DFT results

crystal & space group & functional & remark & formation energy [eV/atom] \\
\hline
monoclinic ordered Ba$_{0.5}$Sr$_{0.5}$LaF$_{5}$ & C2, no. 5 & WC & doubtful: it includes the strain energy of another functional's geometry & -4.00 \\
Ge2La2TaZr & Immm & HSE & - & -0.63 \\
monoclinic Ca$_{2}$CoPt$_{3}$ & C2/m, no. 12 & GGA-PBEsol & - & -0.71 \\
monoclinic Zn$_{3}$PI$_{3}$ & Pm, no. 6 & r²SCAN & - & -0.66 \\
Sr3Al2Se6 & I4/mmm & LAK & doubtful: it includes the strain energy of another functional's geometry & -1.50 \\
hexagonal CaPt$_{2}$Zn$_{3}$ & P6/mmm, no. 191 & r2SCAN+D3(BJ) & - & -0.69 \\
orthorhombic ordered Ca$_{4}$NBiTe$_{0.5}$Se$_{0.5}$ & Amm2, no. 38 & DFT-LDA & doubtful: it includes the strain energy of another functional's geometry & -1.37 \\
K2P2SO5 & Imm2 & DFT-LDA & doubtful: it includes the strain energy of another functional's geometry & -2.08 \\